crystal  system  method  stretched Rh-P bond length in the TS geometry (bond breaking) [Å]  magnitude of the imaginary frequency at the transition state in the rigid-slab approximation [1/cm]  net Bader charge of the adsorbate at the transition state [e]  zero-point energy correction to the forward activation energy [eV]
RhCl(PF3)2* → RhCl(PF3)* + PF3* on CO/Rh(211) (CO precoverage = 7.3 nm⁻²)  periodic surface cell of 1.78 square nanometres  rev-vdW-DF2  2.58  73  -0.17  -0.01